Ta-terminated (0001) face of θ-TaN, ordered monolayer of the thiol C8H18S (R-SH → RS* + ½ H2, R = octyl)
functional: rev-vdW-DF2
remark: not checked against measurements; the uncoated surface has a lower, rebuilt form; a small difference, which magnifies errors
differential reaction energy per molecule from 3.84 to 4.48 molecules/nm² (negative = favorable): -3.9 eV
differential reaction energy per molecule from 4.48 to 5.38 molecules/nm² (negative = favorable): -1.9 eV

clean Co(0001) single-crystal surface, ordered monolayer of the phosphonic acid C12H11O3P (R-PO(OH)2 → RPO3H* + ½ H2, R = biphenyl-4-yl)
functional: optB88-vdW on rev-vdW-DF2 geometries
remark: not checked against measurements; a small difference, which magnifies errors
differential reaction energy per molecule from 3.17 to 3.81 molecules/nm² (negative = favorable): -2.0 eV
differential reaction energy per molecule from 3.81 to 4.76 molecules/nm² (negative = favorable): -2.5 eV

bare Rh(111), ordered monolayer of the phosphonic acid C7H9O3P (R-PO(OH)2 → RPO3H* + ½ H2, R = benzyl)
functional: rev-vdW-DF2
remark: not checked against measurements; a small difference, which magnifies errors
differential reaction energy per molecule from 3.22 to 4.02 molecules/nm² (negative = favorable): -1.6 eV
differential reaction energy per molecule from 4.02 to 4.60 molecules/nm² (negative = favorable): -0.8 eV

H-terminated (111) face of diamond, one H on every top C atom, ordered monolayer of the alkyne C6H10 (C-H* + R-C≡CH → C-CH=CHR*, R = butyl)
functional: r2SCAN+rVV10 on rev-vdW-DF2 geometries
remark: not checked against measurements; a small difference, which magnifies errors
differential reaction energy per molecule from 3.65 to 4.56 molecules/nm² (negative = favorable): -1.7 eV
differential reaction energy per molecule from 4.56 to 5.21 molecules/nm² (negative = favorable): -1.6 eV